DFT results

With TASK on r2SCAN+rVV10 geometries, we obtain for a wurtzite-phase Al0.67Sc0.33N (0001) layer between two grounded Ti-terminated TiN (111) contacts (8 cation planes thick, ordered alloy with zigzag chains of the rarer cation, rock-salt TiN strained to fit the film, abrupt single-domain model, with 1/3 N removed and 1/3 O added for each outermost cation at its top interface) (remark: not checked against measurements; the electrode is strained by up to 5.6%) a ΔΦ_Bn (mean of top and bottom interfaces, up minus down polarization) of -0.45 eV.